With r²SCAN+rVV10, we obtain for WO3(N2O4) (P1) a density of 4.13 g/cm³, an energy above competing phases of 25 meV/atom and a cohesive energy of 4.84 eV/atom.
Calculations on RhPtInSb (Pmma) with r²SCAN+rVV10 yield a formation energy of -0.54 eV per atom.
With r²SCAN+DMFT at 600 K, we obtain for Li3TiN2 (Ia-3) (double counting: following, bands: r2scan, kelvin: 600) a magnetic ions' share of the states at the poorer edge of the gap by DMFT, taken as 0 if there is no gap or a wide band sets it of 0.00 %.
With r²SCAN+rVV10, we obtain for YRu3P4 (P2_1/m) (remark: the magnetic order is undecided) a magnetic moment of 0.02 μB per atom.
With r²SCAN, we obtain for FePdPt2 (P4/mmm) a theoretical band gap of 0.00 eV.
With r²SCAN, we obtain for AlTiTaO6 (Pnc2) a density of 6.40 g/cm³, an energy above competing phases of 30 meV/atom and a cohesive energy of 6.90 eV/atom.
Calculations on the (10-1) surface of MnPd (P21/c) with r²SCAN yield a surface energy of 1.50 J/m².
Calculations on Al(PF6)3 (R32) with r²SCAN+rVV10 yield a magnetic moment of 0.00 μB per atom.
With GGA-PBEsol, we obtain for PdBe2 (Fd-3m) a volume of 9.8 Å³ per atom.
Calculations on Na4Li2ZrTi3Te9 (P3m1) with r²SCAN (remark: the magnetic order is undecided) yield a largest atomic moment of 0.97 μB, a magnetisation of 0.08 T, a size of the spin polarisation at Fermi level of 71 % and a lead of parallel spins over the best other order of 0.0 meV per magnetic atom.
With r²SCAN+rVV10, we obtain for high-pressure monoclinic niobium trisulfide a bulk modulus of 47 GPa.
Calculations on the (01-18) Cu3Sc5S4 surface (R-3m) with r²SCAN yield a surface energy of 0.70 J/m².
With GGA-PBEsol, we obtain for SrLaFeTiSiN3 (P4/nmm) a formation energy of -1.25 eV per atom.
With BEEF-vdW, we obtain for LiRh2Al (Fm-3m) (compare: mixture) a formation energy in BEEF-vdW of -0.675 eV per atom, a spread of the formation energy over BEEF-vdW's ensemble of 0.119 eV per atom, a spread of the energy above the mixture of its competing phases of 27 meV per atom and a share of the ensemble in which it lies below the mixture of its competing phases of 30 %.
With r²SCAN, we obtain for Ti8Si (C2/c) a density of 4.59 g/cm³, an energy above competing phases of 29 meV/atom, a cohesive energy of 4.89 eV/atom and a states at Fermi level of 0.76 per eV per atom.
With r²SCAN, we obtain for the (001) ordered Cs1.5Li0.5AgBi surface (C2/m) a surface energy of 0.16 J/m².